| compound | space group | system | functional | remark | result |
|---|---|---|---|---|---|
| Mg3ZnSn2O8 | P-3m1 | - | r2SCAN+rVV10 | - | electron effective mass 0.32 m_e |
| Li2ZnF4 | I4/mmm | - | PET-MAD-S 1.6 (machine-learned potential) | without LO-TO splitting | highest zone-center phonon 611 cm-1 |
| TiTaSi2As2 | P4mm | - | DFT (r2SCAN) | - | formation energy -0.62 eV/atom |
| Sn3Sr2O8 | C2/m | - | hybrid DFT (HSE06) | - | volume 14.9 Å³/atom |
| AuMgRbSe2 | Cmme | - | evGW0@r2SCAN | - | computed smallest direct gap 3.450 eV |
| TaNa2RbSe4 | I-42m | - | PET-OMat-S (machine-learned potential) | - | elastic constant C44 7.45 GPa; Poisson's ratio (Hill average) 0.336; longitudinal speed of sound in a polycrystal 2.500 km/s; transverse speed of sound in a polycrystal 1.242 km/s; elastic Debye temperature 129.3 K |
| Sr2Ba2SbBr5 | Immm | - | DFT (r2SCAN) | - | mean electronic relative permittivity 3.868; long-wavelength refractive index (mean over directions) 1.967 |
| Sn4HgCd3S4 | Cm | uniaxially strained by +1% along [001] | DFT (PBEsol) | - | lattice constant a 11.97 Å; lattice constant b 7.913 Å; lattice constant c 7.299 Å; density 6.512 g/cm³; mean distance to the nearest neighbour 2.677 Å; shortest distance from Cd to its first shell of neighbours 2.713 Å |
| InAl3P4 | P3m1 | +2.25% shear strain between [0001] and [1-100] | DFT (PBEsol) | - | energy relative to the unstrained cell 1.113 meV/atom; shear stress 0.734 GPa |
| AlGa2InSb4 | Pmm2 | - | SCAN | - | formation energy -0.16 eV/atom |
| Cu4CdCaO6 | Pmm2 | biaxial ε_∥ = -1.5%, (100) plane | DFT (r2SCAN) | - | volume 11.7 Å³/atom |
| NaY2AgSe4 | P2/m | -1% uniaxial strain along [010] | DFT (PBEsol) | - | energy relative to the unstrained cell 0.611 meV/atom; uniaxial stress, positive in tension -0.823 GPa |
| Mg2Zn2S3Te | Cmmm | - | MS-PBEl | - | density of states within about 0.2 eV of the Fermi level 0.100 states/eV per atom |
| TiHfSi4C6 | Cm | - | DFT (PBEsol) | - | volume 11.6 Å³/atom |
| Sn2GaLa2Ge | P-6m2 | - | DFT (r2SCAN) | - | resistivity times mean free path, ρλ (along c) 22.67 10⁻¹⁶ Ω m² |
| AgAu4Ni | P4/mmm | shear strain of +1.5% between the [100] and [001] directions | DFT (PBEsol) | without LO-TO splitting | highest zone-center phonon 221 cm-1 |